{"formula": "D0a MoNi3(100) surface", "case": "4.1-Å-thick slab", "xc": "DFT-LDA", "mean density of states in a window of roughly ±0.2 eV centred on EF [states/eV per atom]": 0.797}
{"formula": "SiTi", "sg": "Cmmm, No. 65", "xc": "GGA-PBE", "lattice parameter a [Å]": 3.642, "cell length b [Å]": 4.216, "c lattice constant [Å]": 3.814}
{"formula": "S3Sb2", "sg": "C2/m, No. 12", "case": "freestanding sheet, 3 monolayers", "expt.": "bulk S3Sb2 (orthorhombic, Pnma): band gap = 1.72 eV (298 K, direct)", "xc": "HSE06@PBE", "calculated energy band gap [eV]": 1.52}
{"formula": "Cu2Sb-type AlGeMn(100) surface", "sg": "P4/nmm, No. 129", "case": "3.8-Å-thick slab", "xc": "GGA-PBEsol", "average nearest-neighbor distance ⟨dNN⟩ [Å]": 2.492, "vertical distance between the film's topmost and bottommost nuclei [Å]": 2.651, "minimum distance between any two atoms [Å]": 2.486}
{"formula": "PdS5SeTa2", "sg": "Cm, No. 8", "case": "freestanding sheet, 1-layer-thick film", "xc": "DFT-LDA", "energy of cleavage [J/m2]": 0.37}
{"formula": "C2PbSi(11-20) surface", "sg": "R3m, No. 160", "case": "8.5-Å-thick slab", "xc": "GGA-PBEsol", "specific surface energy [J/m2]": 1.36}
{"formula": "Hf3TaC4", "sg": "P-43m", "xc": "PET-MAD-S 1.6 (machine-learned potential)", "bulk modulus K [GPa]": 171}
{"formula": "MgMnO3 ilmenite", "case": "neutral interstitial Li atom (Li_i), supercell of 40 atoms", "xc": "GGA-PBEsol", "remark": "doubtful", "total spin moment ms of the cell [μ_B]": 0.004, "largest local spin magnetic moment μ_spin [μ_B]": 2.645}
{"formula": "Al2AsGaN2(100) surface", "sg": "I-4m2, No. 119", "case": "8.4-Å-thick slab", "xc": "r²SCAN", "remark": "doubtful: it includes the strain energy of another functional's geometry", "specific surface energy [J/m2]": 0.94}
{"formula": "BaCuO3Sr(010) surface", "sg": "Imm2, No. 44", "case": "8.0-Å-thick slab", "xc": "SevenNet-0 (machine-learned potential)", "specific surface energy [J/m2]": 0.61}
{"formula": "ordered GeS0.2Se0.4Te0.4(010) surface", "sg": "Cm, No. 8", "case": "8.0-Å-thick slab", "xc": "revTPSS", "calculated minimum vertical band gap [eV]": 0.751}
{"formula": "MgO3Pb(11-20) surface", "sg": "R3c, No. 161", "case": "5.4-Å-thick slab", "xc": "HSE", "ionization energy [eV]": 7.79}
{"formula": "Cu", "sg": "Fm-3m", "expt.": "bulk modulus = 140 GPa (fcc)", "xc": "GGA-PBEsol", "bulk modulus K [GPa]": 169}
{"formula": "A-La2O3", "expt.": "band gap = 5.5 eV", "xc": "HSE03", "calculated energy band gap [eV]": 5.10}
{"formula": "ordered AlP0.4As0.6(11-20) surface", "sg": "R3m, No. 160", "case": "8.0-Å-thick slab", "xc": "GGA-PBE", "specific surface energy [J/m2]": 0.75}
{"formula": "ordered Hf0.5Ti0.5MoSi2(100) surface", "sg": "C2/m, No. 12", "case": "18.8-Å-thick slab", "xc": "GGA-PBEsol", "specific surface energy [J/m2]": 2.46}
{"formula": "rutile CrO2", "sg": "P42/mnm", "xc": "GGA-PBEsol", "mean density of states in a window of roughly ±0.2 eV centred on EF [states/eV per atom]": 0.255, "spin polarization near the Fermi level [%]": 100, "largest local spin magnetic moment μ_spin [μ_B]": 1.717}
{"formula": "beta-AuTi3", "case": "neutral Ti-on-Au antisite defect (Ti_Au), supercell of 32 atoms", "xc": "r²SCAN+rVV10", "mean density of states in a window of roughly ±0.4 eV centred on EF [states/eV per atom]": 1.162}
{"formula": "ordered Hf0.5Zr0.25Ti0.25O2", "sg": "I-42m, No. 121", "case": "La replacing Zr (La_Zr), sublattice concentration 1/4", "xc": "r²SCAN", "calculated largest eigenvalue gap in the neighborhood of the Fermi level [eV]": 3.620, "calculated energy gap between occupied and unoccupied states [eV]": 0.000}
{"formula": "HNi", "case": "(001) surface slab, thickness of about 7 Å, with substitution of the outermost Ni by Co", "xc": "GGA-PBE", "vertical distance between the top and bottom atoms [Å]": 6.191, "separation between a replacement atom and the closest atom in the rest of the thin film [Å]": 1.795}
{"formula": "Zr2Si", "sg": "I4/mcm", "case": "(101) surface, 4.1 Å film", "xc": "GGA-PBE", "mean density of states in a window of roughly ±0.2 eV centred on EF [states/eV per atom]": 1.044}
{"formula": "ordered Cd0.5Zn0.5O(11-20) surface", "sg": "P3m1, No. 156", "case": "16.8-Å-thick slab", "xc": "GGA-PBEsol", "average nearest-neighbor distance ⟨dNN⟩ [Å]": 1.994, "vertical distance between the film's topmost and bottommost nuclei [Å]": 15.66, "minimum distance between any two atoms [Å]": 1.862}
{"formula": "CuPt-ordered InAs0.5Sb0.5", "sg": "R3m, No. 160", "case": "Te replacing Sb (Te_Sb), sublattice concentration 1/7", "xc": "r²SCAN", "substitutional energy [eV]": -0.03}
{"formula": "AlIn5As6", "sg": "Cm", "case": "(010) surface, 6.4 Å film", "xc": "GGA-PBEsol", "CBM depth below vacuum [eV]": 4.55}